| Compound | Symmetry | System | Method | Remark | Result |
|---|---|---|---|---|---|
| orthorhombic Hf0.5Zr0.5O2(100) on amorphous SiO2 | - | O atom (bonded to 2 Hf at 2.07 to 2.39 Å and 2 Zr at 2.21 to 2.26 Å; 2.3 Å from the defect's centre; 5.4 Å into the orthorhombic Hf0.5Zr0.5O2 from the interface) at an O vacancy (charge +2; 4.5 Å into the orthorhombic Hf0.5Zr0.5O2 from the interface) in a stack | r2SCAN ΔSCF on HSE06 geometries | atoms' shifts narrowly missed their lab check; one small model of the interface; the alloy is an ordered stand-in | chemical shift of the O 1s line relative to its mean in defect-free orthorhombic Hf0.5Zr0.5O2 0.62 eV |
| hydroxylated α-cristobalite SiO2(101) (single silanols, 4.9 OH/nm²) | - | band of the bend of OH bonded to Si (mixed with the motion of the slab's own bonds; Si-O stretch of OH bonded to Si; 2 modes per cell) at the reacting site before the step O-HfCl3* + H2O → O-HfCl2(OH)* + HCl (earlier: HfCl4 binds at O-H and loses Cl as HCl), 1.6 nm² cell | r2SCAN+rVV10 | such values missed their lab check in r2SCAN+rVV10; less sure, as it couples to atoms that were held | lowest harmonic normal-mode frequency within the band 858 cm-1; upper end of the band's harmonic frequency range 875 cm-1; harmonic wavenumber ν̃ probed by a surface-normal electric field 874 cm-1; harmonic wavenumber ν̃ probed by an in-plane electric field 861 cm-1 |
| β-Si3N4(10-10) slab terminated by 4.5 NH2 and 4.5 NH per square nanometer of surface | - | O atom (in CHO2; bonded to C; accepting an H bond from N) of the adsorbed product of the step NH2* + HCOOH → O2CH* + NH3, coverage 0.76 per nm² | r2SCAN on r2SCAN+rVV10 geometries | the product may have lower forms; less sure, as electrons probably drifted into a level that the hole pulls down | final-state partial charge on O from Bader analysis, including the charge of the core hole -0.68 e; Bader electron gain ΔN of the adsorbate in response to core ionization (overestimates the transferred charge) 0.24 |
| clean (-111) face of HfO2 in the monoclinic phase | - | C atom (in C6H18HfN3; bonded to 3 H and N; one of 6 alike) of the adsorbed product of the step Hf(NMe2)4 → Hf(NMe2)3* + NMe2*, coverage 0.76 per nm² | HSE06 ΔSCF on r2SCAN+rVV10 geometries | not checked against measurements; the product may have lower forms | C 1s CLS referenced to C bonded to 3 H and N in free Hf(NMe2)4, average of 8 like atoms 0.06 eV |
| aqueous reaction S(O)2(OH)(OOH) + H16Si10 (SMILES [SiH2]1[SiH]2[SiH2][SiH]3[SiH2][SiH]1[SiH2][SiH]([SiH2]2)[SiH2]3) → H2SO4 + H16OSi10 (SMILES O[Si]12[SiH2][SiH]3[SiH2][SiH]([SiH2][SiH]([SiH2]3)[SiH2]1)[SiH2]2) | - | undissociated molecules at 1 mol/L in pure water, no explicit solvent | PBE0-D3(BJ)/SMD//B3LYP-D4 | checked against only a few measurements | ΔG of reaction (25 °C) -411.1 kJ/mol |
| ordered Hf0.5Zr0.5O2 | Pc, #7 | Al on the Hf site adjacent to Ta on the Hf site (AlHf–TaHf), polar orthorhombic phase, Hf and Zr in alternate (001) planes, charge -1, spin 1/2, about C1 symmetry, nucleus: Zr with 7 O at 2.08 to 2.29 Å, 3.39 Å from the atom with the most spin | HSE06 | - | net unpaired spin inside the atomic Voronoi polyhedron 0.010 electrons; spin-up minus spin-down s occupation in the atom's PAW sphere 0.002 electrons; d-orbital spin population in the atom's PAW sphere 0.008 electrons |
| Si0.5Ge0.5(100), with OH on each dimer's Si and H on its Ge, on alternate sides of the row | - | etch step (*GeH)(*Si)2Si(OH) + HCl(g) → (*GeH)(*Si)2SiCl + H2O(g) (HCl replacing OH), at the Si that starts bonded to O at 1.66, Si at 2.35, Si at 2.36 and Ge at 2.47 Å, whose 1.66 Å bond breaks, 1.22 nm² cell | r2SCAN+rVV10 | not checked against measurements; one random arrangement of the alloy | adsorption energy E_ads before reaction (negative = exothermic) -0.47 eV; ΔE (separated reactants → separated products) -0.23 eV; ΔE_rxn from isolated reactants to adsorbed products (before desorption) -0.65 eV; desorption energy of the gas-phase product 0.42 eV |
| interstitial hydrogen in amorphous indium tin oxide (In:Sn = 5:1) | - | 155-atom sample no. 6 | r2SCAN + transition-state theory | a learned potential made the glass; not checked against measurements | ratio of proton to deuteron diffusivity at 100 °C 2.5; ratio of proton to deuteron diffusivity at 200 °C 2.0; ratio of proton to deuteron diffusivity at 300 °C 1.7; ratio of proton to deuteron diffusivity at 400 °C 1.5 |
| bare Si(100), with buckled dimers (p(2×2)) | - | band of the C-C stretch of CH3 bonded to C (mixed with the N-C stretch of CH2 bonded to C and N; the 3rd highest in wavenumber of 3 such; 2 modes per cell) at the reacting site after the step Hf(NEtMe)4 → Hf(NEtMe)3* + NEtMe*, 1.2 nm² cell | PBEsol | the product may have lower forms | mean bond length ⟨r⟩ of the stretching bonds 1.520 angstrom |
| amorphous oxide with a metal composition of In:Ga:Zn = 3:1:1 | - | O atom (bonded to 4 In; 3.06 Å from the defect) at interstitial H (charge -1; as a hydroxyl; nearest metals Ga at 2.5 Å, In at 2.6 Å, In at 2.6 Å, Ga at 2.6 Å and In at 3.1 Å) | r²SCAN | not checked against measurements; a learned potential made the glass; metals trap two of the electrons, and in HSE06 such forms are almost never as stable as charge +1; without the cell's charged background, about 0.2 eV higher per unit of positive charge; with the core hole its sign may differ | initial-state oxygen 1s core-electron binding energy minus its mean value in the film without defects 0.28 eV; initial-state O 1s core-level binding energy shift relative to the same atom in the defect-free structure 0.16 eV |
| loss of one H atom from adsorbed CH3CH2OH to the Rh(111) surface, leaving CH3CH2O* and H*, at a fluorine precoverage of 9.9 atoms per nm² | - | 1.01 nm² cell | rev-vdW-DF2 | this method missed its lab check on clean surfaces' barriers; the barrier may be too high, as the path starts above the reactants' lowest state | activation energy from the adsorbed reactant 2.09 eV; transition-state energy relative to the separately adsorbed products 1.29 eV; Ea,app (from the gas-phase reactant) 0.41 eV; change in transition-state energy from the clean surface, with both energies relative to the gas 0.36 eV |
| initially bare 4H-SiC(11-20), after adsorbing 29.8 F per nm² | - | 1.07 nm² cell | r2SCAN+rVV10 | a rebuilt layer, which a real surface needn't reach; this method missed its lab check on level shifts | E_vac(modified) − E_vac(unmodified), each relative to the potential deep in the slab 0.97 eV |
| Pt_3 on clean RuO2(110) | - | lowest form found, unreacted with the surface | RPBE | the same calculation in r2SCAN+rVV10 missed its lab check; the slab's magnetism may be an artefact | energy gain per atom on clustering of isolated adatoms (positive if clustering is favourable) 0.77 eV; energy to remove one atom from the cluster as an isolated adatom 1.09 eV; formation energy per atom relative to the bulk metal 1.45 eV; per-atom atomization energy of the supported cluster, to free atoms and the bare surface 3.38 eV |
| reaction Al(C2H5)2(EtCp)* → Al(C2H5)(EtCp)* + C2H5* on Al/Ru-terminated RuAl(110) | - | - | r2SCAN+rVV10//rev-vdW-DF2 | the same calculation in rev-vdW-DF2 missed its lab check; an adsorbate's ring lies on the surface, and has nearly left its metal; the slab's lower magnetic state isn't used | activation energy from the adsorbed reactant 0.23 eV |
| gas-phase dissociative electron attachment e⁻ + Co(CO)2(NO)(py) → Co(CO)2(py)⁻ + NO | - | py: pyridine | B2GP-PLYP-D3(BJ)//ωB97X-D3(BJ) | not checked against measurements; a ground state's spin is unsure | minimum energy thermochemically required for the reaction at 0 K 1.90 eV |
| PbTiO3 perovskite | - | (110) film at +2% biaxial strain, space group P1 | LDA | not checked against measurements; one mode may be slightly unstable | strain energy relative to the unstrained cell 59.7 meV per formula unit; mean biaxial stress (negative if compressive) 5.3 GPa |
| monoclinic gallium sesquioxide | - | In on the Ga site adjacent to Li on the Ga site (InGa–LiGa), charge -1, spin 1/2, on the Ga site with 4 O at a mean 1.84 Å and the Ga site with 6 O at a mean 2.00 Å, about C1 symmetry, nucleus: In with 6 O at 2.06 to 2.21 Å, part of the defect, 2.17 Å from the atom with the most spin | DD-PBE0 on HSE06 geometries | the isotropic part lacks core polarization | Fermi contact hyperfine parameter a of ¹¹⁵In -98.8 MHz; axial component of the ¹¹⁵In hyperfine tensor, (A∥ − a_iso)/2 -3.25 MHz |
| bare (100)-oriented MgO surface | - | ordered monolayer of the thiol C10H5F17S (R-SH → RS* + H*, R = 1H,1H,2H,2H-perfluorodecyl, H* on a surface anion), 3.79 molecules per nm², 2 per cell | optB88-vdW on rev-vdW-DF2 geometries | not checked against measurements; protons moved, so the layer isn't quite the equation's product | grafting energy per molecule from the vapour onto the ungrafted surface (favourable when negative) -1.80 eV |
| 2H-MoS2 | P63/mmc | Ga on Mo's site | HSE06 | a lower state may be missing; not checked against measurements | (1−/2−) charge transition level below the CBM 0.44 eV |
| planar-constrained hexagonal h-ZnS with 4.17% of the cations replaced by Ca | - | stress-free, one quasi-random Zn46Ca2S48 cell | HSE06 on r2SCAN+rVV10 geometries | not checked against measurements | VBM position with the wurtzite VBM as zero, anion-aligned 0.17 eV; CBM relative to wurtzite CBM (aligned at the anions) -0.67 eV |
| the reaction Ni(dmap)2* → Ni(dmap)* + dmap* on Ni/Si-terminated NiSi(111) precovered with 13.0 Si per nm² | - | 1.54 nm² cell, dmap: 1-dimethylamino-2-propoxide | harmonic transition-state theory on optB88-vdW//rev-vdW-DF2 | the same calculation in rev-vdW-DF2 missed its lab check on clean surfaces' barriers; the search may have missed a lower arrangement of the layer | 200 °C forward rate constant, log10(k/s⁻¹) 12.2; 300 °C forward rate constant, log10(k/s⁻¹) 12.3; 400 °C forward rate constant, log10(k/s⁻¹) 12.3; log10 γ at 300 °C, γ = reaction probability per gas-surface collision 0.0 |
| amorphous In-Zn oxide (In:Zn = 2:1) | - | In atom (neighbours O at 2.14, 2.18, 2.19, 2.20, 2.26 and 2.28 Å; nearest metal In at 2.95 Å), defect-free, quenched sample 6 | r²SCAN | not checked against measurements; a learned potential made the glass | initial-state indium 1s core-electron binding energy minus its mean value in the film without defects -0.15 eV |
| α-aluminum(III) oxide | - | C on the O site adjacent to Ca on the Al site (CO–CaAl), charge -1, spin 1, about C1 symmetry, nucleus: O with 4 Al at 1.85 to 1.97 Å, 2.66 Å from the atom with the most spin | HSE06 | - | l = 1 component of the spin population in the atom's PAW sphere 0.032 electrons |
| amorphous ternary oxide containing indium and zinc in a mole ratio of 1 to 2 | - | O atom (bonded to 1 In and 3 Zn; 3.70 Å from the defect) at an O vacancy holding one H (charge -1; as H on metal; the missing O was bonded to 1 In and 3 Zn; nearest metals Zn at 1.9 Å, Zn at 2.1 Å, In at 2.3 Å, Zn at 2.4 Å and Zn at 2.8 Å) | LAK on r2SCAN geometries | such values missed their lab check; a learned potential made the glass; it may ionize in a larger cell; metals trap two of the electrons, and in HSE06 such forms are almost never as stable as charge +1 | nuclear quadrupole coupling constant C_Q of ¹⁷O 1.64 MHz |
| titanium carbosilicide | P63/mmc, #194 | vacancy-mediated migration of Na, on Si's site, paired with a vacancy of Si | optB86b-vdW on r2SCAN geometries | the same calculation in r2SCAN missed its lab check | diffusion activation energy at constant vacancy concentration 0.94 eV |
| CF4 on rutile-phase SnO2(110) bearing 4.7 singly coordinated OH and 4.7 bridging OH per nm² | - | coverage 0.78 per nm², intact | r2SCAN+rVV10 | - | energy cost of deforming the surface to its adsorbed geometry 0.00 eV; E(adsorbate in adsorbed geometry) − E(relaxed free adsorbate) 0.00 eV; interaction energy of the strained adsorbate and surface in the distortion/interaction analysis -0.27 eV; nonlocal vdW term of the adsorption energy -0.18 eV; change in zero-point energy upon adsorption 0.01 eV; harmonic wavenumber of the highest-frequency adsorbate mode 1232 cm-1 |
| the aqueous cleavage of the Ti-N bond of Ti(OH)3-NH2 (a cluster model of the oxidised surface of a nitride of Ti) by HO2⁻ (keeping its O-O bond) | - | 3 further explicit waters, etchant at 1 mol/L, a path on which the metal first binds the new group | r2SCAN-D4/SMD//B3LYP-D4 | this method missed its lab check; the metal has fewer neighbors than in many solids, so may react far more easily than its film; the metal may hold too few waters; ωB97M-V's barriers on metals are below measured ones | ΔG‡(25 °C, largest rise from reactants or any earlier minimum) 16.6 kJ/mol; lg(k/s⁻¹) per bond from Eyring theory at 25 °C and c(etchant) = 1 mol/L 9.9 |
| gas-phase ligand-exchange reaction NbHCl4 + SiH4 → NbH2Cl3 + SiH3Cl | - | - | transition-state theory with Eckart tunneling on PBE0-D3(BJ)//ωB97X-D3(BJ) | not checked against measurements | log₁₀[k∞(100 °C)/(cm³ molec⁻¹ s⁻¹)] -24.6; log₁₀[k∞(200 °C)/(cm³ molec⁻¹ s⁻¹)] -22.3; log₁₀[k∞(300 °C)/(cm³ molec⁻¹ s⁻¹)] -20.7; log₁₀[k∞(400 °C)/(cm³ molec⁻¹ s⁻¹)] -19.6 |
| bilayer of MoSiGeN4 (N-Ge-N-Mo-N-Si-N from the bottom) on MoSiGeN4 (N-Si-N-Mo-N-Ge-N from the bottom) in AbBcBbA AcCbCcA stacking | - | sites lettered from the bottom, anions in capitals | HSE06-D3(BJ) on r2SCAN+rVV10 geometries | not checked against measurements; sensitive to the layer spacing, which this method didn't relax | ΔE vs. AbBcBbA BaAcAaB stacking 116.02 meV per unit cell |
| amorphous oxide with a metal composition of In:Ga:Zn = 5:1:6 | - | In atom (bonded to 5 O and 1 H; to 5 O without the defect; 2.05 Å from the defect) at an O vacancy holding one H (charge +1; as H on metal; the missing O was bonded to 2 In and 2 Zn; nearest metals In at 1.8 Å, In at 2.1 Å, Zn at 2.4 Å, Zn at 2.7 Å and Zn at 2.9 Å) | HSE06 on r2SCAN geometries | such values missed their lab check, which had only other elements; a learned potential made the glass; includes a lasting rearrangement of the glass | ¹¹⁵In C_Q 200 MHz |
| amorphous In-Ga-Zn oxide (In:Ga:Zn = 3:2:1) | - | metal atom (of those within 4 Å) whose 1s level changes most at interstitial H (charge +1) | HSE06 on r2SCAN geometries | such values missed their lab check; a learned potential made the glass; some sites include a lasting rearrangement of the glass | average magnitude of C_Q(⁶⁷Zn) over 4 such Zn sites 34.1 MHz; minimum magnitude of the ⁶⁷Zn quadrupolar coupling constant C_Q over 4 sites where that atom is Zn 11.9 MHz; largest absolute ⁶⁷Zn NQCC (C_Q) of 4 sites with Zn in that position 53.7 MHz; variability (1 SD) in the magnitude of the ⁶⁷Zn QCC (C_Q) across 4 Zn-occupied sites 19.8 MHz; absolute ⁷¹Ga C_Q (mean of 16 sites where that metal is Ga) 20.0 MHz; lower end of the range of unsigned ⁷¹Ga quadrupole couplings C_Q at 16 such gallium sites 12.7 MHz |
| thermal atomic layer deposition of Pt on Pt(111) from PtF6 and Zn(C2H5)2, with PtF6 dosed first | - | doses: 10 Pa for 2 s then 100 Pa for 10 s, with 5 s purges | a mean-field microkinetic model on optB88-vdW//rev-vdW-DF2 (worse than guessing on published processes) | this model missed its lab check; saturation is unsure, as dense layers rebuild the surface; etching, with solid C favoured; that may be false, as this functional puts deposition too far uphill | net growth per cycle of platinum at a deposition temperature of 400 °C -2.6 atoms/nm² |